Task: estimate the r²SCAN result for Sc2TaWC4 (P2/m).
Answer: real permittivity ε′ at 633 nm 6.8 and Im(ε) at 633 nm 17

Q: What does HSE06 give for W2Te3Se (Pm)?
A: The computed Eg^SOC is 0.00 eV.

Task: estimate the r²SCAN+rVV10 result for NaTe₃ (P-3c1, no. 165).
Answer: formation energy from the elements -0.5 eV atom⁻¹
In the lab, NaTe3 (P-3c1) shows a formation enthalpy of -210.6 kJ/mol.

Task: estimate the r²SCAN result for SrScIn₂ (P4/mmm, no. 123).
Answer: imaginary part of the interband dielectric function at 3 eV 10 and imaginary part of the interband dielectric function at 5 eV 6.4